We ran GW (G0W0@PBEsol) on Al<sub>4</sub>CO<sub>4</sub> in Cmc2<sub>1</sub>, #36 (+1% biaxial strain in the (001) plane) and found that its theoretical bandgap energy is 5.76 eV.
We ran HSE06 on BaSrY2O5 in P-1 (P-1 order with 0% unlike pairs) and found that its theoretical bandgap energy is 4.63 eV.
When Li<sub>2</sub>BaGeSTeSe<sub>2</sub> in Cm, #8 is calculated with HSE06, the theoretical bandgap energy is 1.99 eV.
When ordered Cd<sub>0.5</sub>Hg<sub>0.5</sub>Se<sub>0.25</sub>Te<sub>0.75</sub> in P1, #1 is calculated with revPBE0, the theoretical bandgap energy is 1.04 eV.